Simulation summary

With r²SCAN+U, we obtain for Mn3Ni2O24P6Sb in #1 an effective DOS N_v (T = 300 K) of 7.7e+19 cm^-3, a valence-band separation E_v1 − E_v2 within the VBM spin channel of 0.27 eV and a magnitude of the VBM offset between spin channels of 0.36 eV.